Calculated properties

ScIn2S4 in #74 / SG4 / average DOS within approximately ±0.4 eV of the Fermi level 0.397 states/eV per atom
Ca2RuPt3 in #166 / r²SCAN / average DOS within approximately ±0.4 eV of the Fermi level 0.759 states/eV per atom / G_Hill 65.67 GPa / Young's modulus E in the Hill approximation 171.9 GPa / maximum zone-centre vibrational frequency of the computational cell 230.7 cm-1 / νH 0.309 / polycrystalline longitudinal sound velocity 4.532 km/s
LuScB4 in #47 / r²SCAN / average DOS within approximately ±0.4 eV of the Fermi level 0.267 states/eV per atom / ΔE_mix vs. P6/mmm ScB2 and P6/mmm LuB2 7.862 meV per atom
Y2ZrP3 in #69 / rSCAN / average DOS within approximately ±0.4 eV of the Fermi level 0.267 states/eV per atom